Computed values

scalar-relativistic MP2 predicts that an isolated pair of neutral Co and Re atoms (lowest electronic state found, head-on collision, by centre-of-mass energy) (remark: not checked against measurements; lacks spin-orbit coupling, which matters here; less sure, as one determinant describes the pair poorly; far from CCSD(T), as second order isn't enough) has a minimum internuclear distance at a collision energy of 3 eV of 1.534 Å.